First-principles data

## wurtzite InN, Be-for-In substitution (Be_In)
hybrid DFT (HSE06) results
remark: this charge state isn't settled
closest beryllium–nitrogen distance, charge state +2: 1.64 Å
Be off-site displacement, q = +2: 0.78 Å
closest beryllium–nitrogen distance, charge state -1: 1.87 Å
Be off-site displacement, q = -1: 0.03 Å

## Si2CN4 (Aea2), Be-for-C substitution (Be_C)
hybrid DFT (HSE06) results
remark: this charge state isn't settled
closest beryllium–nitrogen distance, charge state +4: 1.74 Å
Be off-site displacement, q = +4: 3.54 Å
closest beryllium–nitrogen distance, charge state +3: 1.69 Å
Be off-site displacement, q = +3: 3.07 Å
closest beryllium–nitrogen distance, charge state 0: 1.47 Å
Be off-site displacement, q = 0: 0.39 Å